DFT results

formula, case, functional, remark, initial-state Al 2p core-level shift ΔEB with respect to the perfect crystal for the atom at 0.0 Å from the defect centre [eV], initial-state Al 2p core-level shift ΔEB with respect to the perfect crystal for the atom at 2.2 Å from the defect centre [eV], initial-state Al 2p core-level shift ΔEB with respect to the perfect crystal for the atom at 2.3 Å from the defect centre [eV], initial-state Al 2p core-level shift ΔEB with respect to the perfect crystal for the atom at 2.5 Å from the defect centre [eV], initial-state Al 2p core-level shift ΔEB with respect to the perfect crystal for the atom at 2.6 Å from the defect centre [eV], initial-state Al 2p core-level shift ΔEB with respect to the perfect crystal for the atom at 2.8 Å from the defect centre [eV]
corundum (Al2O3), "Al self-interstitial, charge -1", DFT-r2SCAN, "such values missed their lab check, which had only other elements", -3.61, -2.60, -1.94, -0.83, -0.71, -0.41